Simulation summary

Task: estimate the HISS result for As on Ga's site near the interface of Al2O3 on As-terminated In0.5Ga0.5As(001) (2.3 Å into the In0.5Ga0.5As from interface 1, the upper As-terminated (001) face of In0.5Ga0.5As against Al2O3) (remark: one site in one model; one charge is only metastable; the same calculation in HSE06 missed its lab check).
Answer: transition level above valence band of In0.5Ga0.5As (0/-1) 1.54 eV, transition level above valence band of In0.5Ga0.5As (0/-2) 1.25 eV and transition level above valence band of In0.5Ga0.5As (-1/-2) 0.96 eV